Simulation summary

Task: estimate the r²SCAN result for LaPdPt4 (F-43m).
Answer: electrons per atom (filled shells, Pt 5d) 8.9 and band centre from the Fermi level (filled shells, Pt 5d) -3.21 eV

Q: What does r2SCAN+rVV10 give for ZrSnBi (P4/nmm)?
A: The electrons per atom (filled shells, Zr 4d) is 3.1, the band centre from the Fermi level (filled shells, Zr 4d) is -1.72 eV, the electrons per atom (filled shells, Sn 5s) is 1.3, the band centre from the Fermi level (filled shells, Sn 5s) is -7.59 eV, the electrons per atom (filled shells, Sn 5p) is 2.7 and the electrons per atom (filled shells, Bi 6s) is 1.7.

Task: estimate the r2SCAN+rVV10 result for C₄H₆ClN₃Zn (P2₁/c).
Answer: electrons per atom (filled shells, H 1s) 0.6, band centre from the valence band top (filled shells, H 1s) -4.38 eV, electrons per atom (filled shells, Cl 3p) 5.7 and band centre from the valence band top (filled shells, Cl 3p) -0.76 eV

Task: estimate the r2SCAN+rVV10 result for Cs3H2I (P-3m1).
Answer: electrons per atom (filled shells, Cs 5p) 6.0, band centre from the valence band top (filled shells, Cs 5p) -8.19 eV, electrons per atom (filled shells, H 1s) 1.6, band centre from the valence band top (filled shells, H 1s) -0.33 eV, electrons per atom (filled shells, I 5p) 5.7 and band centre from the valence band top (filled shells, I 5p) -1.55 eV

Q: What does r2SCAN+rVV10 give for Sr₂Sn(Se₄)(OH)₆·6H₂O (P1̄)?
A: The electrons per atom (filled shells, H 1s) is 0.4, the band centre from the valence band top (filled shells, H 1s) is -8.03 eV, the electrons per atom (filled shells, Se 4p) is 4.2 and the band centre from the valence band top (filled shells, Se 4p) is -2.62 eV.

Q: What does r2SCAN+rVV10 give for FrNa₂SbS₄ (I4̄2m)?
A: The electrons per atom (filled shells, Sb 5s) is 1.3, the band centre from the valence band top (filled shells, Sb 5s) is -10.14 eV, the electrons per atom (filled shells, Sb 5p) is 2.5, the electrons per atom (filled shells, S 3p) is 4.9 and the band centre from the valence band top (filled shells, S 3p) is -1.16 eV.

Task: estimate the r2SCAN+U result for LaZn₃Ti₄O₁₂ (Im3̄).
Answer: electrons per atom (filled shells, Ti 3d) 2.0, band centre from the Fermi level (filled shells, Ti 3d) -5.82 eV, electrons per atom (filled shells, O 2p) 5.0 and band centre from the Fermi level (filled shells, O 2p) -5.51 eV

Q: What does r²SCAN give for Ti₄IrC₂ (Cmcm)?
A: The electrons per atom (filled shells, Ti 3d) is 2.8, the band centre from the Fermi level (filled shells, Ti 3d) is -2.31 eV, the electrons per atom (filled shells, Ir 5d) is 7.9, the band centre from the Fermi level (filled shells, Ir 5d) is -3.30 eV, the electrons per atom (filled shells, C 2p) is 3.4 and the band centre from the Fermi level (filled shells, C 2p) is -3.10 eV.

Task: estimate the r²SCAN result for ScHfFeCo (F4̄3m).
Answer: electrons per atom (filled shells, Co 3d) 7.9 and band centre from the Fermi level (filled shells, Co 3d) -1.98 eV

Task: estimate the r2SCAN+rVV10 result for Sc₂SbTe (R3̄m).
Answer: electrons per atom (filled shells, Te 5s) 1.7, band centre from the Fermi level (filled shells, Te 5s) -12.71 eV, electrons per atom (filled shells, Te 5p) 4.7 and band centre from the Fermi level (filled shells, Te 5p) -4.36 eV

Q: What does r²SCAN give for CrMn (Pm-3m)?
A: The electrons per atom (filled shells, Cr 3d) is 5.1, the band centre from the Fermi level (filled shells, Cr 3d) is -2.78 eV, the electrons per atom (filled shells, Mn 3d) is 5.5 and the band centre from the Fermi level (filled shells, Mn 3d) is -3.68 eV.

Task: estimate the r²SCAN result for Sr₂GaTaO₆ (C2/m).
Answer: electrons per atom (filled shells, O 2p) 5.1 and band centre from the valence band top (filled shells, O 2p) -2.05 eV

Task: estimate the r²SCAN result for La₂Cu₂In₃ (C2/m).
Answer: electrons per atom (filled shells, In 5s) 1.1, band centre from the Fermi level (filled shells, In 5s) -5.76 eV, electrons per atom (filled shells, In 5p) 2.2 and band centre from the Fermi level (filled shells, In 5p) -2.58 eV

Task: estimate the r2SCAN+rVV10 result for C₁₄H₁₀ClN₃S₂ (P2₁).
Answer: electrons per atom (filled shells, S 3p) 3.9, band centre from the valence band top (filled shells, S 3p) -3.11 eV, electrons per atom (filled shells, Cl 3p) 5.0 and band centre from the valence band top (filled shells, Cl 3p) -3.39 eV

Task: estimate the r2SCAN+U result for LaCoF5 (C2/c).
Answer: electrons per atom (filled shells, La 5d) 0.9, band centre from the valence band top (filled shells, La 5d) -4.35 eV, electrons per atom (filled shells, La 4f) 0.2, band centre from the valence band top (filled shells, La 4f) -3.63 eV, electrons per atom (filled shells, Co 3d) 7.1 and band centre from the valence band top (filled shells, Co 3d) -2.11 eV

Task: estimate the r²SCAN result for Sr₂PaVS₆ (P2₁/c).
Answer: electrons per atom (filled shells, Pa 6d) 2.9, electrons per atom (filled shells, Pa 5f) 1.7, band centre from the valence band top (filled shells, Pa 5f) -1.83 eV, electrons per atom (filled shells, V 3d) 3.6, band centre from the valence band top (filled shells, V 3d) -1.92 eV and electrons per atom (filled shells, S 3p) 4.8

Task: estimate the r²SCAN result for PdRh₂Se₄ (C2/m).
Answer: electrons per atom (filled shells, Pd 4d) 9.0, band centre from the Fermi level (filled shells, Pd 4d) -3.12 eV, electrons per atom (filled shells, Rh 4d) 8.0, band centre from the Fermi level (filled shells, Rh 4d) -2.75 eV, electrons per atom (filled shells, Se 4p) 4.3 and band centre from the Fermi level (filled shells, Se 4p) -3.99 eV

Q: What does r2SCAN+U give for NaPuWO₄(SeO₄) (I4̄)?
A: The electrons per atom (filled shells, Pu 6d) is 1.1, the band centre from the valence band top (filled shells, Pu 6d) is -5.50 eV, the electrons per atom (filled shells, Pu 5f) is 5.1, the band centre from the valence band top (filled shells, Pu 5f) is -0.80 eV, the electrons per atom (filled shells, W 5d) is 3.1 and the band centre from the valence band top (filled shells, W 5d) is -5.96 eV.

Q: What does r²SCAN give for Ni₆RhCu (Fmmm)?
A: The electrons per atom (filled shells, Ni 3d) is 8.8, the band centre from the Fermi level (filled shells, Ni 3d) is -2.23 eV, the electrons per atom (filled shells, Rh 4d) is 8.4, the band centre from the Fermi level (filled shells, Rh 4d) is -3.14 eV, the electrons per atom (filled shells, Cu 3d) is 9.7 and the band centre from the Fermi level (filled shells, Cu 3d) is -3.04 eV.

Q: What does r²SCAN give for LaCuO₃ (Pm3̄m)?
A: The electrons per atom (filled shells, O 2p) is 4.9 and the band centre from the valence band top (filled shells, O 2p) is -2.99 eV.

Task: estimate the r2SCAN+U result for CaNiAs₂O₇ (P2₁/c).
Answer: electrons per atom (filled shells, O 2p) 5.1 and band centre from the valence band top (filled shells, O 2p) -2.63 eV

Task: estimate the r²SCAN result for La3Mg3PdIn2 (P-62m).
Answer: electrons per atom (filled shells, In 5s) 1.3, band centre from the Fermi level (filled shells, In 5s) -5.26 eV, electrons per atom (filled shells, In 5p) 2.7 and band centre from the Fermi level (filled shells, In 5p) -1.15 eV

Q: What does r2SCAN+rVV10 give for CsTlSiTe2S (C2/m)?
A: The electrons per atom (filled shells, Cs 5p) is 6.0, the band centre from the valence band top (filled shells, Cs 5p) is -8.25 eV, the electrons per atom (filled shells, Tl 6s) is 1.9, the band centre from the valence band top (filled shells, Tl 6s) is -4.38 eV, the electrons per atom (filled shells, Tl 6p) is 1.1 and the electrons per atom (filled shells, Si 3p) is 2.3.

Task: estimate the r2SCAN+rVV10 result for CuMnSn2Te5 (Cmc21).
Answer: electrons per atom (filled shells, Sn 5p) 2.0, electrons per atom (filled shells, Te 5s) 1.8, band centre from the Fermi level (filled shells, Te 5s) -11.26 eV, electrons per atom (filled shells, Te 5p) 4.4 and band centre from the Fermi level (filled shells, Te 5p) -2.76 eV

Task: estimate the r²SCAN result for YPd₆Ge (P4/mmm).
Answer: electrons per atom (filled shells, Ge 4p) 2.4 and band centre from the Fermi level (filled shells, Ge 4p) -4.55 eV

Q: What does r²SCAN give for ZnAl₂SeS₃ (P1)?
A: The electrons per atom (filled shells, Zn 3d) is 10, the band centre from the valence band top (filled shells, Zn 3d) is -6.04 eV, the electrons per atom (filled shells, Al 3p) is 1.6, the electrons per atom (filled shells, Se 4p) is 4.7, the band centre from the valence band top (filled shells, Se 4p) is -1.87 eV and the electrons per atom (filled shells, S 3p) is 4.9.

Task: estimate the r²SCAN result for BaLaMg₂ (Pmm2).
Answer: electrons per atom (filled shells, Ba 5p) 6.0, band centre from the Fermi level (filled shells, Ba 5p) -14.06 eV, electrons per atom (filled shells, La 5d) 2.9, band centre from the Fermi level (filled shells, La 5d) -1.05 eV, electrons per atom (filled shells, La 4f) 0.1 and band centre from the Fermi level (filled shells, La 4f) -0.54 eV

Q: What does r²SCAN give for Ca₂ZnHfS₅ (Cmc2₁)?
A: The electrons per atom (filled shells, Zn 3d) is 10, the band centre from the valence band top (filled shells, Zn 3d) is -6.26 eV, the electrons per atom (filled shells, Hf 5d) is 2.6, the electrons per atom (filled shells, S 3p) is 5.1 and the band centre from the valence band top (filled shells, S 3p) is -2.31 eV.

Task: estimate the r²SCAN result for LaHo₃S₆ (P2₁/m).
Answer: electrons per atom (filled shells, La 5d) 1.7, electrons per atom (filled shells, La 4f) 0.2, band centre from the valence band top (filled shells, La 4f) -1.68 eV, electrons per atom (filled shells, Ho 5d) 1.8, electrons per atom (filled shells, S 3p) 4.7 and band centre from the valence band top (filled shells, S 3p) -2.17 eV

Q: What does r2SCAN+rVV10 give for In₃BiSe (P2₁/m)?
A: The electrons per atom (filled shells, In 5s) is 1.3, the band centre from the Fermi level (filled shells, In 5s) is -4.96 eV, the electrons per atom (filled shells, In 5p) is 1.6, the electrons per atom (filled shells, Bi 6s) is 1.7, the band centre from the Fermi level (filled shells, Bi 6s) is -10.86 eV and the electrons per atom (filled shells, Bi 6p) is 3.2.

Q: What does r²SCAN give for Ce2TaWN6 (P21/c)?
A: The electrons per atom (filled shells, W 5d) is 3.4, the band centre from the Fermi level (filled shells, W 5d) is -5.10 eV, the electrons per atom (filled shells, N 2p) is 4.0 and the band centre from the Fermi level (filled shells, N 2p) is -3.76 eV.

Q: What does r2SCAN+rVV10 give for TlCeP2S7 (P21/c)?
A: The electrons per atom (filled shells, Tl 6s) is 2.0, the band centre from the valence band top (filled shells, Tl 6s) is -4.92 eV, the electrons per atom (filled shells, Tl 6p) is 0.8, the electrons per atom (filled shells, Ce 5d) is 1.7, the electrons per atom (filled shells, Ce 4f) is 1.2 and the band centre from the valence band top (filled shells, Ce 4f) is -0.24 eV.